Computed values

formula, case, theory, remark, change in adsorption energy from the clean surface (positive if weaker) [eV]
BH2 on acac-precovered Ir(111) (3.1 acac/nm²), "1.61 nm² cell, acac: acetylacetonate", RPBE//rev-vdW-DF2, the same calculation in rev-vdW-DF2 missed its lab check on clean surfaces; the layer rearranges into a lower form than its reference; an adsorbed state may be short-lived; the layer has a lower arrangement that the search missed; the search may have missed a lower arrangement of the layer; the clean surface's cell may differ in width, 0.61
Ru(C2H5)Cp(CO)2 adsorbed on Ru(10-15) precovered with 11.8 H per nm², 1.69 nm² cell, optB88-vdW//rev-vdW-DF2, the same calculation in rev-vdW-DF2 missed its lab check on clean surfaces; it binds differently on the clean surface, 1.44
WO2Cl2 adsorbed on Si-terminated tetragonal WSi2(112) precovered with 4.0 N(CH3)2 per nm², 1.24 nm² surface supercell, optB88-vdW//rev-vdW-DF2, "the same calculation in rev-vdW-DF2 missed its lab check on clean surfaces; the surface itself rearranges; the layer rearranges into a higher form than its reference, and a lower one may exist; it may split as it lands", 1.36
Co(EtCp)2 adsorbed on Si-terminated CoSi2(111) precovered with 2.7 N(CH3)2 per nm², 1.49 nm² surface supercell, r2SCAN+rVV10//rev-vdW-DF2, "the same calculation in rev-vdW-DF2 missed its lab check on clean surfaces; includes a transfer of charge that depends on the cell, and is probably overstated", 0.49
HI adsorbed on Mo(110) precovered with 2.3 (Cp) per nm², 1.75 nm² cell, rev-vdW-DF2, this method missed its lab check on clean surfaces; an adsorbed state may be short-lived; the clean surface's cell may differ in width, 0.01
Ni(Me-amd)2 adsorbed on Al/Ni-terminated NiAl(110) precovered with 2.4 Me-amd per nm², "1.64 nm² cell, Me-amd: N,N'-dimethylacetamidinate", r2SCAN+rVV10//rev-vdW-DF2, the same calculation in rev-vdW-DF2 missed its lab check on clean surfaces; an adsorbed state may be short-lived; it binds differently on the clean surface, 1.47
SiH3SiH2SiH2_ad on the mixed Co–Si termination of CoSi(100) already covered by Si adatoms at an areal density of 13.7 nm⁻², 1.17 nm² surface supercell, rev-vdW-DF2, this method missed its lab check on clean surfaces; an adsorbate has partly split; an adsorbed state may be short-lived; the clean surface was searched harder than the layer, 2.44